Compound  Symmetry  System  Theory  Lattice thermal conductivity within one 100 nm grain (a) [W/(m K)]  Lattice thermal conductivity within one 100 nm grain (b) [W/(m K)]  Lattice thermal conductivity within one 100 nm grain (c) [W/(m K)]
Sr2Mn3O8  C2/m  at 300 K  r²SCAN+U  5.6  6.6  7.9
tetragonal BaPr₂MnS₅  I4/mcm  at 300 K  r2SCAN meta-GGA  1.1  1.1  0.94
orthorhombic RbNa₂BO₃  Pmmn  at 300 K  r2SCAN meta-GGA  2.5  2.0  2.0
CuCrO2  P63/mmc  at 300 K  r²SCAN+U  26  26  33
tetragonal CsMnP  P4/nmm  at 600 K  r²SCAN+rVV10  1.9  1.9  0.47
trigonal BiFeSbO₆  P3̄  at 300 K  r²SCAN+U  3.7  3.7  3.1
CaAg2O4  I41/a  at 300 K  r2SCAN meta-GGA  6.5  6.5  7.6
CaMg2Ga2N4  Cm  at 300 K  r2SCAN meta-GGA  4.2  9.8  4.8
trigonal YCrTeO₆  P3̄1c  at 600 K  r²SCAN+U  5.1  5.1  3.5
orthorhombic La₃AlO₆  Cmc2₁  at 300 K  r2SCAN meta-GGA  2.0  1.7  2.8
Zn2NiSeO6  C2/c  at 600 K  r²SCAN+U  2.6  3.6  4.3
orthorhombic Ca₂MnGaS₅  Cmc2₁  at 300 K  r2SCAN meta-GGA  3.9  0.98  1.1
scheelite-type SrCrO₄  -  at 300 K  r2SCAN meta-GGA  2.5  2.5  1.8
orthorhombic SrB₄S₇  Pmn2₁  at 600 K  r2SCAN meta-GGA  1.4  2.2  2.4
ZnAu2F8  P21/c  at 300 K  r2SCAN meta-GGA  1.5  0.61  1.2
rhombohedral CaBi₂HfO₆  R3  at 300 K  r2SCAN meta-GGA  1.6  1.6  1.5